First-principles data

1. near-interface Si-O bond in nitrided SiO₂ on Si(001), 0.9 Å into the amorphous SiO2 from interface 1, total charge 0, reaction: among the atoms of Si-O + H2O, a step that breaks O-H and forms Si-O and O-H: HISS (remark: one path at one site in one model; the reactants have a lower arrangement; not checked against measurements) energy change from the isolated neutral site and gaseous H₂O to the initial state -0.10 eV
2. O vacancy near the interface of HfO2/SiO2 on Si(001) (model 2), 0.5 Å into the amorphous SiO2 from interface 1, the upper (001) face of Si against SiO2, total charge 0, reaction: Si-Si + H2O → Si-OH + H-Si: r2SCAN+rVV10 (remark: one path at one site in one model; the bonds that change differ from those named; not checked against measurements) energy change from the isolated neutral site and gaseous H₂O to the initial state -0.60 eV, E_TS relative to neutral site + H₂O(g) 1.84 eV, relative energy of the final state (zero: separated neutral site and H₂O gas molecule) -0.55 eV
3. V_O near the interface of orthorhombic HfO₂ with its (100) face on amorphous SiO₂, 5.0 Å into the amorphous SiO2 from interface 1, total charge 0, reaction: Si-Si + H2O → Si-OH + H-Si: RPBE (remark: one path at one site in one model; may include a change elsewhere in the stack; the start differs between HSE06 and r2SCAN; not checked against measurements) energy change from the isolated neutral site and gaseous H₂O to the initial state 0.09 eV
4. intact In–O bond close to the Al₂O₃/In₀.₅Ga₀.₅As(001) interface with cation termination, 0.5 Å into the amorphous Al2O3 from interface 1, the upper cation-terminated (001) face of In0.5Ga0.5As against Al2O3, total charge 0, reaction: In-O + H2O → In-OH + H-O: r²SCAN (remark: one path at one site in one model; not checked against measurements) energy change from the isolated neutral site and gaseous H₂O to the initial state 0.35 eV, E_TS relative to neutral site + H₂O(g) 0.82 eV
5. an O vacancy near the interface of nitrided SiO2 on the polar faces of 4H-SiC, 5.6 Å into the amorphous SiO2 from interface 1, the Si face, (0001), of 4H-SiC against nitrided SiO2, total charge 0, reaction: Si-Si + H2O → Si-OH + H-Si: RPBE (remark: one path at one site in one model; may include a change elsewhere in the stack; not checked against measurements) energy change from the isolated neutral site and gaseous H₂O to the initial state 0.39 eV, E_TS relative to neutral site + H₂O(g) 1.38 eV, relative energy of the final state (zero: separated neutral site and H₂O gas molecule) -1.68 eV
6. unbroken Si–Si bond near the interface of SiO₂ with relaxed Si₀.₅Ge₀.₅(001), 0.7 Å into the Si0.5Ge0.5 from interface 2, total charge 0, reaction: Si-Si + H2O → Si-OH + H-Si: RPBE (remark: one path at one site in one model; not checked against measurements) energy change from the isolated neutral site and gaseous H₂O to the initial state 0.75 eV, E_TS relative to neutral site + H₂O(g) 2.37 eV, relative energy of the final state (zero: separated neutral site and H₂O gas molecule) 1.04 eV
7. a regular Si-Si bond near the interface of SiO2 on Si0.75Ge0.25(001) strained to Si, 1.5 Å into the Si0.75Ge0.25 from interface 1, total charge 0, reaction: Si-Si + H2O → Si-OH + H-Si: RPBE (remark: one path at one site in one model; not checked against measurements) energy change from the isolated neutral site and gaseous H₂O to the initial state 0.49 eV, relative energy of the final state (zero: separated neutral site and H₂O gas molecule) 0.65 eV